Q: What does rVV10 give for a freestanding sheet of monoclinic Cd2MgCl6 (#12) (2-layer)?
A: The computed band gap is 3.66 eV.

Q: What does HSE06 hybrid DFT give for ZnAg2SiS4 (Fmm2)?
A: The computed band gap is 2.36 eV.
As measured, ZnAg2SiS4 (monoclinic, Pc) has a band gap of 3.28 eV (direct).